Simulation summary

volume diffusion of Sc in fcc Rh by r2SCAN (remark: this method missed its lab check) → energy difference between substitutional Sc and the most stable state of Sc there 0.00 eV, ΔE(Sc_Rh–V_Rh) vs. the lowest-energy Sc configuration there 1.69 eV